Within r2SCAN+rVV10, NiSb2Se4 in C2/m is found to have an electron effective mass along the a axis of 0.60 m_0, an electron effective mass me* along the b direction of 0.62 m_0 and an effective electron mass along c* of 20 m_0.